Q: What does harmonic transition-state theory on rev-vdW-DF2 give for the reaction CHCHCCHCHO* + O* → CCHCCHCHO* + OH* on Ru(0001) (remark: this method missed its lab check on barriers)?
A: The log10 of the forward rate constant in s⁻¹ (200 °C, per site at unit coverages) is -1.3, the log10 of the forward rate constant in s⁻¹ (300 °C, per site at unit coverages) is 1.3, the log10 of the forward rate constant in s⁻¹ (400 °C, per site at unit coverages) is 3.1 and the log10 of the backward rate constant in s⁻¹ (300 °C, per site at unit coverages) is 5.2.

Task: estimate the harmonic transition-state theory on optB88-vdW//rev-vdW-DF2 result for the dissociation of adsorbed SiH3F into adsorbed SiH3 and F on Mo(321) (remark: the same calculation in rev-vdW-DF2 missed its lab check on barriers; it probably has a faster way to split; only an estimate, as no saddle converged).
Answer: log10 of the forward rate constant in s⁻¹ (200 °C) 6.1, log10 of the forward rate constant in s⁻¹ (300 °C) 7.3, log10 of the forward rate constant in s⁻¹ (400 °C) 8.1, log10 of the backward rate constant in s⁻¹ (300 °C, per site at unit coverages) -1.3 and log10 of the reaction probability per collision from the gas (300 °C) 0.0